Simulation summary

Formula, System, Functional, Remark, In 3d5/2 XPS binding energy referred to the vacuum level of the surface before adsorption and calibrated to a single measured peak [eV]
(111)-oriented bixbyite In2O3 with a bare surface, "surface In atom (bonded to 5 O, and to S of the adsorbate; 0.8 Å below the adsorbate-free surface's top heavy atom; one of 2 alike) beside reacted EtSH (split into C2H5S (on In) and H (on O)), 0.56 nm⁻² coverage", r2SCAN ΔSCF on r2SCAN+rVV10 geometries, "its lab check passed, but had no case like this; its calibration, in a metal, may not carry over; other products may be lower", 449.41
bare amorphous InGaZnO4 substrate, "surface In atom (bonded to 4 O, and to Cl of the adsorbate; 1.2 Å below the adsorbate-free surface's top heavy atom) beside intact adsorbed ZrCl4, 0.86 nm⁻² coverage", HSE06 ΔSCF on r2SCAN+rVV10 geometries, "its lab check passed, but had no case like this; one small patch, and a learned potential made the glass; its calibration, in a metal, may not carry over", 450.77
bare InP(110), "surface In atom (bonded to 3 P, and to Cl of the adsorbate; 0.3 Å below the adsorbate-free surface's top heavy atom) beside the adsorbed product of the step MoO2Cl2 → MoO2Cl* + Cl*, coverage 0.68 per nm²", r2SCAN ΔSCF on r2SCAN+rVV10 geometries, "its lab check passed, but had no case like this; its calibration, in a metal, may not carry over; the product may have lower forms", 449.38